DFT results

We ran r2SCAN+U on monoclinic GdNi2O4 in No. 15 and found that its volume is 11 Å³ per atom. We ran r2SCAN+U shifted to the HSE06 gap on BiMgFeO5 in P21/c and found that its n(589 nm) nearly ⊥ bc is 2.10, its index of refraction at 589 nm for light polarized 8° from the c-axis is 2.16 and its real part of the refractive index for E ∥ b at 589 nm is 2.35.